Computed values

RPBE ΔSCF on r2SCAN+rVV10 geometries gives a W atom (in Cl2W; bonded to 2 Cl, and to 4 Mo of the surface) of reacted WCl6 (split into Cl2W (on Mo) and 4 × Cl (on Mo)) on adsorbate-free Mo(110) (adsorbate coverage of 0.89 per nm²) (remark: its lab check passed, but had no case like this; its calibration, in a metal, may not carry over; other products may be lower; less sure for a transition metal in a compound) a core-level W 4f7/2 binding energy (from the Fermi level, calibrated to one measured line) of 31.16 eV. r2SCAN ΔSCF on r2SCAN+rVV10 geometries gives a surface W atom (bonded to 10 W, and to C and Co of the adsorbate; level with the adsorbate-free surface's top heavy atom) beside the adsorbed product of the step CCTBA → CO* + C11H10Co2O5* (CCTBA dissociates at its Co-C bond) on adsorbate-free W(110) (adsorbate coverage of 0.88 per nm²) (remark: its lab check passed, but had no case like this; the product may have lower forms) a core-level W 4f7/2 binding energy (from the Fermi level, calibrated to one measured line) of 31.18 eV, a core-level W 4f7/2 binding-energy shift (relative to the substrate's own line) of -0.21 eV, an initial-state part of the W 4f7/2 shift (relative to the substrate's own line) of -0.20 eV and a final-state (screening) part of the W 4f7/2 shift (relative to the substrate's own line) of -0.01 eV. RPBE ΔSCF on r2SCAN+rVV10 geometries gives a W atom (in Cl5W; bonded to 5 Cl, and to Co and Si of the surface) of reacted WCl6 (split into Cl5W (on Co and Si) and Cl (on Si)) on bare CoSi2(111), ending in a Si-Co-Si trilayer (coverage 0.91 per nm²) (remark: its lab check passed, but had no case like this; its calibration, in a metal, may not carry over; other products may be lower; less sure for a transition metal in a compound) a core-level W 4f7/2 binding energy (from the Fermi level, calibrated to one measured line) of 32.39 eV.